First-principles data

| formula | space group | case | functional | result |
|---|---|---|---|---|
| BaPd2GeAs (100) surface | I4/mmm, no. 139 | 8.8 Å film | DFT (r2SCAN) | work function 3.6 eV |
| NbRu6Al5 (001) surface | Immm, no. 71 | 19.1 Å film | hybrid DFT (HSE06) | work function 4.7 eV |
| Ti4Pt3 | R-3, no. 148 | hafnium dopant on a titanium site (site 2 of 3), 1 in 16 | hybrid DFT (HSE06) | density of states within about 0.4 eV of the Fermi level 0.687 states/eV per atom |
| Pb4SnSe2Te3 (010) surface | Cm, no. 8 | 6.7 Å film | DFT (PBEsol) | surface energy 0.5 J/m² |
| ordered Cs1.5Li1.5As | R-3m, no. 166 | lead dopant on a lithium site, 1 in 12 | DFT (PBEsol) | calculated widest gap near the Fermi level 0.443 eV; calculated gap between filled and empty levels 0.236 eV |
| Ta2CSeTe | P3m1 | P substituting for C, 1 in 7 | rev-vdW-DF2 | substitution energy 0.5 eV |
| Gd2ZnO4 | C2/m | - | DFT (r2SCAN) | largest spin moment on one atom 6.912 μB |
| MnFeSi2 | Fm-3m, no. 225 | antimony dopant on a silicon site, 1 in 16 | hybrid DFT (HSE06) | density of states within about 0.4 eV of the Fermi level 0.365 states/eV per atom |
| TaMo8 | I4/mmm | (110) surface, 13.3 Å film | hybrid DFT (HSE06) | work function 4.5 eV |
| VNbO4 (001) surface | I4_1/a, no. 88 | 7.6 Å film | WC | net moment 0.3 μB per atom |
| Ti4V2C3N3 | P4mm, no. 99 | - | DFT (PBEsol) | density of states within about 0.4 eV of the Fermi level 0.416 states/eV per atom |
| MgZrSb2 (10-10) surface | P-3m1, no. 164 | 14.1 Å film | DFT (r2SCAN) | surface energy 0.8 J/m² |